cubic NaSbF6 [No. 225] was studied in GLLB-SC, where its CBM effective mass equals 1.35 m0. B2 MgLa was studied in PBEsol, where its DOS near EF (about ±0.2 eV) equals 0.983 states/eV per atom and its average Fermi velocity equals 3.737 10⁵ m/s. tetragonal ordered CuIn0.5Ga0.5Se2 [No. 82] (biaxial ε∥ = +1.5%, (100) plane) was studied in PBE, where its E(ε) − E(0) equals 2.018 meV/atom and its avg. in-plane stress (+ = tension) equals 0.854 GPa. monoclinic ordered Ga0.5Al0.5N [No. 6] (biaxial ε∥ = -2.4%, (010) plane) was studied in HSE06@PBE, where its calculated electronic band gap equals 4.5 eV. Within PBE, tetragonal NbP [No. 109] (biaxial ε∥ = -0.75%, (100) plane) is found to have an atomic volume of 16 Å^3/atom. SnPb4Si [P3m1] (at 4.5 GPa) was studied in PBE, where its volumetric strain equals -10.86 %. Within PBE, NbZr3Si2Ge2 [Pm] is found to have an atomic volume of 18 Å^3/atom. orthorhombic Ru3PtPdNi [No. 25] (biaxial ε∥ = +2%, (001) plane) was studied in PBE, where its DOS near EF (about ±0.2 eV) equals 1.571 states/eV per atom, its E(ε) − E(0) equals 13.05 meV/atom and its avg. in-plane stress (+ = tension) equals 7.512 GPa. CdHgSeTe [R3m] was studied in PBE (remark: without LO-TO splitting), where its highest optical phonon frequency at Γ equals 149 cm-1. monoclinic TiPt3Si3Ge [No. 6] (+1% [010] uniaxial strain) was studied in PBE, where its distance from Pt to its farthest first-shell neighbor equals 2.928 Å and its ⟨ε⊥⟩ equals -0.325 %. Within SCAN, hexagonal Ta2CN [No. 187] (under uniaxial strain of +2.4% in the [0001] direction, other dimensions fixed) is found to have a DOS near EF (about ±0.2 eV) of 0.495 states/eV per atom, an average Fermi velocity of 4.038 10⁵ m/s, an E(ε) − E(0) of 15.70 meV/atom and a uniaxial stress (tension positive) of 18.77 GPa. Within rev-vdW-DF2, tetragonal AgCuAl2 [No. 99] is found to have an atomic volume of 15 Å^3/atom.